When a nearest-neighbor Mg$_{\mathrm{Al}}$–N$_{\mathrm{O}}$ pair in α-Al$_2$O$_3$ [R$\bar{3}$c] (charge +1, spin 1/2, about C1 symmetry, nucleus: Al with 6 O at 1.83 to 1.98 Å, 2.84 Å from the atom with the most spin) is calculated with HSE06 (remark: the isotropic part lacks core polarization), the ²⁷Al principal hyperfine constant A$_{ii}$ (smallest in magnitude) is 15.9 MHz, the ²⁷Al principal hyperfine constant A$_{ii}$ (middle in magnitude) is 16.6 MHz and the principal ²⁷Al hyperfine coupling of largest magnitude is 23.5 MHz.
We ran HSE06 on a nearest-neighbor Ca$_{\mathrm{Al}}$–Zr$_{\mathrm{Al}}$ pair in 2H-AlN (charge -1, spin 1/2, about Cs symmetry, nucleus: Al with 4 N at 1.89 to 1.90 Å, 5.29 Å from the atom with the most spin) (remark: the isotropic part lacks core polarization) and found that its ²⁷Al principal hyperfine constant A$_{ii}$ (smallest in magnitude) is 6.59 MHz, its ²⁷Al principal hyperfine constant A$_{ii}$ (middle in magnitude) is 6.64 MHz and its principal ²⁷Al hyperfine coupling of largest magnitude is 7.83 MHz.